Computed values

Task: estimate the r2SCAN result for orthorhombic Co7Rh3 (#38).
Answer: longitudinal sound velocity vl (polycrystalline) 5.956 km s⁻¹, polycrystalline shear wave velocity 3.046 km s⁻¹ and θD from elastic constants 445.6 K

Q: What does PBEsol give for tetragonal AlMn2Si (#139)?
A: The longitudinal sound velocity vl (polycrystalline) is 7.131 km s⁻¹, the polycrystalline shear wave velocity is 3.906 km s⁻¹ and the θD from elastic constants is 568.6 K.

Q: What does PBEsol give for rhombohedral AgCo2Cu (#160)?
A: The longitudinal sound velocity vl (polycrystalline) is 5.220 km s⁻¹, the polycrystalline shear wave velocity is 2.638 km s⁻¹ and the θD from elastic constants is 381.0 K.

Q: What does r2SCAN give for antiperovskite Ba3OSn?
A: The longitudinal sound velocity vl (polycrystalline) is 3.726 km s⁻¹, the polycrystalline shear wave velocity is 2.220 km s⁻¹ and the θD from elastic constants is 228.9 K.

Q: What does PET-MAD-S 1.6 (machine-learned potential) give for zincblende AlP (#216)?
A: The longitudinal sound velocity vl (polycrystalline) is 7.811 km s⁻¹, the polycrystalline shear wave velocity is 4.504 km s⁻¹ and the θD from elastic constants is 543.8 K.
As measured, it has a Debye temperature of 687 K (300 K).

Task: estimate the r2SCAN result for tetragonal Ag4BrCl2I (#82).
Answer: longitudinal sound velocity vl (polycrystalline) 2.689 km s⁻¹, polycrystalline shear wave velocity 0.661 km s⁻¹ and θD from elastic constants 72.67 K

Q: What does PBEsol give for CoNi2Zn (I4/mmm)?
A: The longitudinal sound velocity vl (polycrystalline) is 5.805 km s⁻¹, the polycrystalline shear wave velocity is 3.010 km s⁻¹ and the θD from elastic constants is 452.2 K.

Task: estimate the PET-MAD-S 1.6+D3(BJ) (machine-learned potential) result for Al3In3Ga2P2As6 (Cm).
Answer: longitudinal sound velocity vl (polycrystalline) 4.924 km s⁻¹, polycrystalline shear wave velocity 2.743 km s⁻¹ and θD from elastic constants 315.9 K

Q: What does PBEsol give for rhombohedral As4Rh4Se3Te (#146)?
A: The longitudinal sound velocity vl (polycrystalline) is 5.599 km s⁻¹, the polycrystalline shear wave velocity is 3.207 km s⁻¹ and the θD from elastic constants is 405.9 K.

Task: estimate the PET-MAD-S 1.6 (machine-learned potential) result for cubic AsFrK2 (#225).
Answer: longitudinal sound velocity vl (polycrystalline) 2.807 km s⁻¹, polycrystalline shear wave velocity 1.414 km s⁻¹ and θD from elastic constants 142.3 K

Q: What does PBEsol give for tetragonal Hf5Ni2Ru4Sc (#139)?
A: The longitudinal sound velocity vl (polycrystalline) is 4.768 km s⁻¹, the polycrystalline shear wave velocity is 2.460 km s⁻¹ and the θD from elastic constants is 324.6 K.

Q: What does PET-MAD-S 1.6 (machine-learned potential) give for orthorhombic GeN4Sn2 (#74)?
A: The longitudinal sound velocity vl (polycrystalline) is 6.912 km s⁻¹, the polycrystalline shear wave velocity is 3.949 km s⁻¹ and the θD from elastic constants is 569.2 K.

Q: What does r2SCAN give for monoclinic FeNi3Pd2Pt2 (#10)?
A: The longitudinal sound velocity vl (polycrystalline) is 4.960 km s⁻¹, the polycrystalline shear wave velocity is 2.609 km s⁻¹ and the θD from elastic constants is 365.9 K.

Task: estimate the PBEsol result for Ti2FeIr (P4/mmm).
Answer: longitudinal sound velocity vl (polycrystalline) 5.601 km s⁻¹, polycrystalline shear wave velocity 2.833 km s⁻¹ and θD from elastic constants 396.3 K

Q: What does PBEsol give for triclinic Cr10ReW (#2)?
A: The longitudinal sound velocity vl (polycrystalline) is 6.750 km s⁻¹, the polycrystalline shear wave velocity is 3.604 km s⁻¹ and the θD from elastic constants is 525.3 K.

Task: estimate the vdW-DF-C09 result for ReO3-type O3W.
Answer: longitudinal sound velocity vl (polycrystalline) 7.820 km s⁻¹, polycrystalline shear wave velocity 4.333 km s⁻¹ and θD from elastic constants 598.0 K
Experimentally, O3W (phase not stated) has a Debye temperature of 380 K (1 to 55 K, calorimetric, heat capacity).

Task: estimate the PBEsol result for orthorhombic CaSSe3Sr (#39).
Answer: longitudinal sound velocity vl (polycrystalline) 4.449 km s⁻¹, polycrystalline shear wave velocity 2.522 km s⁻¹ and θD from elastic constants 288.3 K

Task: estimate the PBEsol result for monoclinic Ag4AlGaY6 (#12).
Answer: longitudinal sound velocity vl (polycrystalline) 4.215 km s⁻¹, polycrystalline shear wave velocity 2.162 km s⁻¹ and θD from elastic constants 253.9 K

Task: estimate the PBEsol result for cubic Ge4Ni4Ti3Zr (#215).
Answer: longitudinal sound velocity vl (polycrystalline) 6.296 km s⁻¹, polycrystalline shear wave velocity 3.577 km s⁻¹ and θD from elastic constants 479.3 K

Q: What does r2SCAN give for half-Heusler TiCoAs (F-43m)?
A: The longitudinal sound velocity vl (polycrystalline) is 6.669 km s⁻¹, the polycrystalline shear wave velocity is 3.776 km s⁻¹ and the θD from elastic constants is 514.0 K.

Task: estimate the PBEsol result for cubic Ba4Bi3Hg4K4Sb (#215).
Answer: longitudinal sound velocity vl (polycrystalline) 2.584 km s⁻¹, polycrystalline shear wave velocity 1.492 km s⁻¹ and θD from elastic constants 150.8 K

Q: What does HSE06 give for cubic CsN4Nb2Rb (#216)?
A: The longitudinal sound velocity vl (polycrystalline) is 5.824 km s⁻¹, the polycrystalline shear wave velocity is 2.703 km s⁻¹ and the θD from elastic constants is 325.6 K.

Q: What does PBEsol give for perovskite KO3Ta?
A: The longitudinal sound velocity vl (polycrystalline) is 7.305 km s⁻¹, the polycrystalline shear wave velocity is 4.282 km s⁻¹ and the θD from elastic constants is 605.6 K.
Experimentally, it has a Debye temperature of 311 K (single crystal).

Q: What does PBEsol give for tetragonal CoMo2NiTi4 (#139)?
A: The longitudinal sound velocity vl (polycrystalline) is 5.859 km s⁻¹, the polycrystalline shear wave velocity is 2.688 km s⁻¹ and the θD from elastic constants is 373.1 K.